First-principles data

Crystal	Space group	Case	Method	Result
Cd3O2S	Cc	(010) surface, 5.7 Å film	r²SCAN+rVV10	VBM depth below vacuum 6.16 eV
SrGaAlSe4	P4/nbm	(101) surface, 9.6 Å film	r²SCAN+rVV10	VBM depth below vacuum 5.96 eV
Ag3Bi2CsRb2	#166	-	SCAN+rVV10	mean atomic volume 34.6 Å^3/atom
Ge8Ni3Pd2Ru3	#6	neutral Ru self-interstitial (Ru_{i}), 32 atoms per supercell	PBEsol	density of states within about 0.4 eV of the Fermi energy 0.384 states/eV per atom